Compound & Symmetry & System & Functional & Remark & Result \\
\hline
SiH4 adsorbed on bare GaAs(110) & - & coverage 0.74 per nm², intact & RPA@PBEsol//r²SCAN+rVV10 & not checked against measurements & adsorbate binding energy E_b (more negative = stronger binding) -0.23 eV \\
cubic In2O3 & - & Ca_In, charge +1, spin 1, on the In site with 6 O at a mean 2.18 Å, about Ci symmetry, nucleus: In with 6 O at 2.11 to 2.24 Å, 2.23 Å from the atom with the most spin, mean of 2 alike & PBEsol on HSE06 geometries & a lower, rearranged state exists; the isotropic part lacks core polarization & isotropic hyperfine coupling constant a_iso for ¹¹⁵In -34.0 MHz; b(¹¹⁵In) (A∥ = a + 2b) -1.14 MHz \\
unsupported (110) thin film of polar orthorhombic HfO2 (space group Pmn21) with a thickness of 4 metal-atom layers & - & clean slab, indexed to a 3.4 × 5.1 × 3.8 Å bulk cell & r²SCAN+rVV10 & the same calculation in HSE06 missed its lab check; the k-mesh can miss a band edge & ionisation energy I from bulk E_v (mean of top and bottom faces) 7.17 eV \\
(111) γ-surface point halfway along 1/6[11-2] in a random fcc Au0.75Pt0.25 alloy & - & without solute segregation & PBEsol on r²SCAN geometries & not checked against measurements & generalized stacking fault energy 138 mJ/m² \\
a-SiO2 with an OH site density of 4.1 sites/nm² & - & reaction OH* + HexSH → C6H13S* + H2O (HexSH = hexanethiol), 1.45 nm² supercell & HSE06-D3(BJ)//r²SCAN+rVV10 & r2SCAN+rVV10 missed its lab check on barriers; one patch of a glass that a learned potential made; the slab has a lower form & activation energy from the adsorbed state 1.52 eV; energy of the transition state with respect to the separated reactants 0.35 eV \\
TaC & Fm-3m & Cu diffusion via vacancies, on the C sublattice, in a pair with one C vacancy & optB86b-vdW on r²SCAN geometries & the same calculation in r2SCAN missed its lab check & activation energy of diffusion at a fixed vacancy concentration 2.79 eV \\
cubic Y2O3 & - & N_O, ground-state configuration in each charge state & DD-r²SCAN & not checked against measurements & ε(0/1-) − E_v 3.30 eV; pressure coefficient of ε(0/-1) − E_V 7 meV/GPa; linear pressure coefficient of E_CBM − ε(0/-1) 23 meV/GPa \\
amorphous Si3N4 with 4.3 NH2 and 4.3 NH per 100 Å² of surface & - & dimethylbis(methylcyclopentadienyl)hafnium adsorbed on a full inhibitor layer of acetic acid (bound by AcOH + NH2* → C2H3O2* + NH3; 4.3 per nm²), less one molecule per cell,, 1.16 nm² supercell & transition-state theory on r²SCAN+rVV10 & not checked against measurements; crowded by its periodic images; one patch of a glass that a learned potential made; the slab has a lower form; with estimated vibrations & Arrhenius activation energy for molecular desorption (250 °C) 0.86 eV; log10 of the pre-exponential factor for molecular desorption in s⁻¹ at 250 °C 18.4; decadic logarithm of the molecular desorption rate constant in s⁻¹ at 150 °C 8.1; decadic logarithm of the molecular desorption rate constant in s⁻¹ at 250 °C 10.1; decadic logarithm of the molecular desorption rate constant in s⁻¹ at 350 °C 11.4 \\
gas-phase dissociative ionization e⁻ + SnH2(NHMe2) → SnH2 + HNMe2⁺ + 2 e⁻ & - & - & CCSD(T)//ωB97X-D3(BJ) & not checked against measurements & E_th (thermochemical, 0 K) 9.37 eV \\
zinc-blende AlP & - & Ti_i & r2SCAN meta-GGA & the spin is unsure; a lower state may be missing & Ti site-projected magnetic moment inside the PAW augmentation sphere, defect charge +1 1.80 μ_B \\
surface reaction RhCl(PF3)(ads) → RhCl(ads) + PF3(ads) on CN-covered Rh(111) (2.0 CN per nm²) & - & surface cell area 1.01 nm² & RPBE//rev-vdW-DF2 & this method puts whole depositions too far uphill & surface reaction energy ΔE, each adsorbate in its own cell -0.46 eV \\
unsupported (100) nanosheet comprising 6 cationic layers of antipolar Pbca-ZrO2 & - & Miller indices referred to a 10.1 × 5.3 × 5.1 Å cell, 2 H2O adsorbed per 27 Å² surface cell on each side & HSE06 on r²SCAN+rVV10 geometries & not checked against measurements; sensitive to the arrangement of H; the k-mesh can miss a band edge & ionization energy averaged over both surfaces 8.13 eV; electron affinity E_vac − E_C (avg. of both sides) 2.51 eV; calculated VBM–CBM gap (counting any surface states) 5.61 eV \\